DFT results

LAK gives WV2O8 (Cmm2) (-0.5% biaxial strain in the (001) plane) a calculated bandgap energy of 1.41 eV.